Simulation summary

Pb2TiNbO6 (space group P4/mmm) / DFT (PBEsol) / density of states within about 0.2 eV of the Fermi level 0.242 states/eV per atom / spin polarisation near the Fermi level 1.62 % / largest spin moment on one atom 0.070 μB
Zn₄ZrP₂As₂ (space group P4/mmm), +2% biaxial strain in the (001) plane, other dimensions held / DFT (PBE) / density of states within about 0.2 eV of the Fermi level 0.162 states/eV per atom
Au₂AgSn (space group P-6m2), -1% biaxial strain in the (0001) plane / DFT-LDA / density of states within about 0.2 eV of the Fermi level 0.454 states/eV per atom / energy relative to the unstrained cell 0.702 meV/atom / mean in-plane stress, positive in tension -0.396 GPa
PbSrNb₂O₆ (space group P4/mmm) / DFT-LDA / density of states within about 0.2 eV of the Fermi level 0.324 states/eV per atom
SnGe₇Si₂ (space group R3m) / GFN1-xTB (tight binding) / density of states within about 0.2 eV of the Fermi level 0.054 states/eV per atom
Ir3Ni3GeSi2 (space group P-6) / WC / density of states within about 0.2 eV of the Fermi level 0.561 states/eV per atom
MoPd2NiGe2 (space group P-4m2) / r2SCAN meta-GGA / density of states within about 0.2 eV of the Fermi level 0.990 states/eV per atom
Li₄CoCuIn₂ (space group R3m) / RPBE / density of states within about 0.2 eV of the Fermi level 0.537 states/eV per atom / spin polarisation near the Fermi level -22.38 % / largest spin moment on one atom 0.424 μB
PtPd₂NiGe₄ (space group Pm), -3% biaxial strain in the (001) plane / DFT (PBE) / density of states within about 0.2 eV of the Fermi level 0.358 states/eV per atom / energy relative to the unstrained cell 17.42 meV/atom / mean in-plane stress, positive in tension -5.891 GPa
rock-salt ScN (space group Fm-3m), on the lattice of HfN / DFT (PBEsol) / density of states within about 0.2 eV of the Fermi level 0.027 states/eV per atom / shear modulus (Hill average) 158.7 GPa / Young's modulus (Hill average) 375.1 GPa / elastic constant C11 389.9 GPa / elastic constant C12 99.76 GPa / elastic constant C44 168.5 GPa
PdAu₃In (space group P3m1) / SCAN / density of states within about 0.2 eV of the Fermi level 0.347 states/eV per atom
Hf2PbC (space group P63/mmc) / DFT (PBEsol) / density of states within about 0.2 eV of the Fermi level 0.381 states/eV per atom